Calculated properties

r2SCAN ΔSCF gives iridium replacing titanium in antiferrodistortive SrTiO₃ (charge -1, atom: Sr with 12 O at 2.67 to 2.86 Å and 1 Ir at 3.38 Å, 3.4 Å from the defect) (remark: such values missed their lab check, which had only other elements) a Sr 3d XPS chemical shift relative to the defect-free host of 0.13 eV, an initial-state contribution to the Sr 3d core-level shift relative to the perfect crystal of 0.15 eV and a final-state term of the Sr 3d CLS (referenced to the defect-free bulk) of -0.02 eV.
PBEsol ΔSCF on r2SCAN geometries predicts that strontium replacing zirconium neighboring an interstitial fluorine atom in monoclinic ZrO₂ (charge -3, atom: Sr with 7 O at 2.32 to 2.52 Å and 1 F at 2.49 Å, part of the defect) (remark: such values missed their lab check, which had only other elements) has a Sr 3d BE shift referenced to the strontium-on-zirconium defect with charge -2 of 0.12 eV.